Computed values

formula & case & theory & remark & result \\
\hline
stack of α-In2Se3-type In2S3 (fourfold side down), α-In2Se3-type In2S3 (fourfold side down) and α-In2Se3-type In2S3 (fourfold side up) (bottom to top) in AbBcA BcCaB CbAaC stacking & sites lettered from the bottom, anions in capitals & rev-vdW-DF2 & not checked against measurements; rough, as the gap is nearly or fully closed & interlayer binding energy (per interface) 16.70 meV/Å²; electrostatic potential step (vacuum above minus below) -1002.3 mV; out-of-plane 2D polarization (positive upward) -8.875 pC/m \\
gas-phase reaction Si(NMe2)3(hfac) → Si(NMe2)3 + hfac & hfac: hexafluoroacetylacetonato & r2SCAN-D4//PBE0-D3(BJ) & not checked against measurements & bond dissociation enthalpy at 298 K 437.0 kJ/mol \\
low-density amorphous structure of InGaZnO4 at 5.24 grams per cubic centimetre & Ga atom (bonded to 5 O; 2.17 Å from the defect) at an O vacancy (charge 0; the missing O was bonded to 2 In and 1 Ga; nearest metals In at 1.7 Å, In at 1.8 Å, Ga at 2.2 Å, Ga at 2.9 Å and In at 3.4 Å) & r2SCAN meta-GGA & such values missed their lab check; a learned potential made the glass & quadrupole coupling C_Q of ⁷¹Ga 10.9 MHz; field-gradient asymmetry η 0.71 \\
zinc-blende boron arsenide & Mg(B), with the pure elements as reservoirs & r2SCAN with HSE06 band edges & not checked against measurements & formation energy with Fermi level in mid gap 2.46 eV; most stable charge with Fermi level in mid gap -1 e \\